compound  space group  system  theory  remark  result
α-quartz SiO2  P3_221, trigonal  substitutional Te on the O site (Te_O), total spin moment of 1 μB in the +1 charge state and 0 μB in the 0 charge state  r²SCAN  such barriers missed their lab check, and real ones can be far lower  classical hole capture barrier at charge 0 from the configuration coordinate diagram 0.42 eV; Marcus barrier for hole capture in charge state 0 0.37 eV
oxygen-vacancy–fluorine complex near the interface of an amorphous HfO2 film on amorphous InGa3Zn2O8  -  6.3 Å from interface 1 on the amorphous InGa3Zn2O8 side  r²SCAN  one site in one model; shallow levels aren't counted; includes a wider rearrangement of the stack  charge state stable throughout the band gap of amorphous InGa3Zn2O8 1 e
He–Te pair (neutral atoms, isolated)  -  lowest electronic state found, head-on collision, vs. center-of-mass energy  scalar-relativistic Hartree-Fock  not checked against measurements  distance of closest approach at 1000 eV 0.2876 Å; distance of closest approach at 3000 eV 0.1642 Å
clean α-Al2O3(0001)  -  surface O atom (bonded to 2 Al, and to Mo of the adsorbate; 0.1 Å below the adsorbate-free surface's top heavy atom) beside the adsorbed product of the step MoF6 → MoF5* + F*, coverage = 0.73/nm2  r2SCAN on r2SCAN+rVV10 geometries  the product may have lower forms  net Bader charge of the oxygen atom in the ground state -1.12 e
Br in place of one Ni atom 4.2 Å below the Al/Ni-terminated NiAl(110) surface  -  -  rev-vdW-DF2  -  h_Br above the clean-surface top atomic plane -4.04 Å; Δr(Br) relative to the lattice site 0.11 Å; Br–Al NN distance 2.61 Å; Br–Ni NN distance 2.89 Å; Bader charge on Br -1.14 e; maximal displacement magnitude among host atoms 0.31 Å
H at the Σ3 (112)[1-10] symmetric tilt grain boundary in bcc W  -  one solute atom per 0.74 nm²  RPBE  the same calculation in r2SCAN missed its lab check  segregation energy at the most stable site, relative to an interstitial site in bulk W (negative = favorable segregation) -0.61 eV
e + IrF2(NH2) → NH2 + IrF2+ + 2e (dissociative ionization, gas phase)  -  -  PBE0-D3(BJ)//ωB97X-D3(BJ)  not checked against measurements  0 K thermochemical limit for the reaction 13.09 eV
the reaction MoH2(cyclo[CCHCHCHCH])(Cp)* → MoH2(Cp)* + cyclo[CCHCHCHCH]* on Si-terminated tetragonal MoSi2(112)  -  -  r2SCAN+rVV10//rev-vdW-DF2  this method puts whole depositions too far uphill  reaction energy with each species adsorbed separately -0.39 eV
zircon-type HfSiO4  -  substitutional B on the Hf site (B_Hf)  HSE  -  nearest-neighbour distance dNN of B (neighbour: O), charge -1 1.37 Å; off-center displacement of B (charge state -1) 1.41 Å
gaseous MoHF3  -  name: trifluorohydridomolybdenum  binary-encounter-Bethe (BEB) theory on Hartree-Fock orbitals with an ωB97M-V threshold  not checked against measurements; Hartree-Fock's electronic state may differ from DFT's  σ_ion (total, electron impact, 70 eV) 6.79 Å²; σ_ion (total, electron impact, 100 eV) 7.22 Å²; σ_ion (total, electron impact, 200 eV) 6.55 Å²; σ_ion (total, electron impact, 500 eV) 4.30 Å²; σ_ion (total, electron impact, 1000 eV) 2.73 Å²
wurtzite GaN with Zn on 12.5% of the cation sites and compensating vacancies on 4.17% of the N sites  -  stress-free, one quasi-random Ga42Zn6N46 cell, single domain  r2SCAN+rVV10  this method missed its lab check  piezoelectric tensor component d33 3.2 pm/V; piezoelectric tensor component d31 -1.7 pm/V; piezoelectric tensor component d15 -3.9 pm/V; effective piezoelectric coefficient d33,f of a clamped film along c 2.30 pm/V
gallium zinc oxide (amorphous, 1 Ga per 1 Zn)  -  Zn atom (neighbours O at 1.95, 1.96 and 2.15 Å; H at 1.64 Å; nearest metal Ga at 2.81 Å; 1.64 Å from the defect) at an O vacancy holding one H (charge -1; as H on metal; the missing O was bonded to 2 Ga and 2 Zn; nearest metals Ga at 1.5 Å, Ga at 1.6 Å, Zn at 1.9 Å, Zn at 2.4 Å and Zn at 2.9 Å)  LAK on r2SCAN geometries  such values missed their lab check; a learned potential made the glass; metals trap two of the electrons, and in HSE06 such forms are almost never as stable as charge +1  ⁶⁷Zn C_Q 22.1 MHz; quadrupolar asymmetry 0.12
CH3C(CH)OH_ads → CH3C(CH)O_ads + H_ads on aluminum-terminated RuAl(100)  -  -  optB88-vdW//rev-vdW-DF2  not checked against measurements  reaction energy with each species adsorbed separately -1.07 eV
Ge-doped m-Hf0.5Zr0.5O2 (P21/c), 6.25 cat% Ge  -  εxx = εyy = -2% referred to the polar phase's (001) plane, this phase's own lowest-energy orientation, one SQS realization, Hf15Zr15Ge2O64  r2SCAN+rVV10  not checked against measurements  theoretical band gap (counting any defect levels) 4.04 eV
wurtzite Al0.67Sc0.33N containing 12.5 at.% yttrium relative to total cations  -  cell and ions relaxed to zero stress, single Al26Sc16Y6N48 SQS cell  r2SCAN+rVV10  -  mass density 3.700 g/cm3; effective frequency of polar phonons polarized perpendicular to c 566 cm⁻¹; effective polar phonon frequency (∥ c) 434 cm⁻¹
amorphous indium gallium zinc oxide with an atomic ratio of In:Ga:Zn = 3:1:2  -  In atom (bonded to 5 O; 3.86 Å from the defect) at an O vacancy holding two H (charge +2; as one H on metal and a hydroxyl; the missing O was bonded to 2 In and 1 Ga; nearest metals In at 2.1 Å, In at 2.4 Å, Ga at 2.4 Å, Ga at 3.2 Å and Zn at 3.5 Å)  r²SCAN  such values missed their lab check, which had only other elements; a learned potential made the glass  ¹¹⁵In C_Q 151 MHz; quadrupolar asymmetry 0.77
amorphous InGaZnO4 generated with a cooling rate of 3 K/ps  -  O atom (of a hydroxyl; neighbours In at 2.22 Å (which has 6 O), In at 2.25 Å (6 O), Zn at 2.32 Å (5 O); H at 0.976 Å; 0.98 Å from the defect) at interstitial H (charge +1; as a hydroxyl; nearest metals Zn at 2.3 Å, In at 2.7 Å, In at 2.7 Å, In at 2.8 Å and Zn at 3.0 Å)  r²SCAN  not checked against measurements; a learned potential made the glass; without the cell's charged background, about 0.2 eV higher per unit of positive charge; with the core hole its sign may differ  O 1s BE shift (initial state only) vs. mean O BE of the defect-free film 0.53 eV; initial-state chemical shift of the O 1s XPS binding energy from the same atom's defect-free value 1.04 eV
Σ59 (7-13)[11-2] symmetric tilt grain boundary in rock-salt TiC  -  -  r²SCAN  not checked against measurements  work of separation, W_sep 3.00 J m-2
gas-phase ion-pair formation e⁻ + SiCl2(OtBu) → SiCl2⁻ + OtBu⁺ (rearranged) + e⁻  -  -  B2GP-PLYP-D3(BJ)//ωB97X-D3(BJ)  not checked against measurements  0 K thermochemical limit for the reaction 7.88 eV
SiClI3(a) → SiI3(a) + Cl(a) on the Si-terminated (111) face of TiSi2, Strukturbericht C54  -  -  harmonic transition-state theory on rev-vdW-DF2  this method missed its lab check on barriers; only an estimate, as no saddle converged  log10 of the forward rate constant in s⁻¹ at 200 °C 8.2; log10 of the forward rate constant in s⁻¹ at 300 °C 8.9; log10 of the forward rate constant in s⁻¹ at 400 °C 9.4; log10 of the reverse rate constant in s⁻¹ at 300 °C, per site at unit coverages 0.1; log10 of the reactive sticking coefficient at 300 °C -2.4
MnCl2(10-14) facet  -  reaction Mn* + pyridine(g) → Mn(py)* (py = pyridine) at a top Mn atom (originally bonded to 5 Cl), 1.58 nm² surface cell  r2SCAN+rVV10  not checked against measurements  reaction energy ΔE for taking up the ligand -1.22 eV
clean Ru(0001)  -  C atom (in C11H13Hf; bonded to H, 2 C and Hf; one of 8 alike) of reacted HfCp2Me2 (split into C11H13Hf (on Ru) and CH3 (on Ru)), coverage = 0.99/nm2  RPBE ΔSCF on r2SCAN+rVV10 geometries  its lab check passed, but had no case like this; other products may be lower; a charge-transfer final state, so the main line may lie higher  C 1s XPS peak position on a Fermi-referenced binding-energy scale calibrated with one measured line 284.87 eV
GaN (wurtzite), Ca content 16.7% and Ta content 8.33% of cation sites  -  0 GPa, one Ga36Ca8Ta4N48 quasirandom supercell, spatially uniform +P to −P switching through P6_3/mmc  HSE06 on r2SCAN+rVV10 geometries  -  theoretical band gap (at the transition state) 2.34 eV
otherwise H-terminated Si(001)-(2×1) with rebonded SB steps  -  reaction Ge2H6(g) → GeH3* + GeH3* (dissociative adsorption) at two neighbouring rebonded atoms at a step's foot (bare Ge and bare Ge), 4.73 nm² surface cell  HSE06-D3(BJ)//r2SCAN+rVV10  r2SCAN+rVV10 missed its lab check on barriers  ΔE‡ (from the adsorbed state) 0.53 eV; transition-state energy relative to the separated reactants -0.18 eV; reverse activation energy 2.43 eV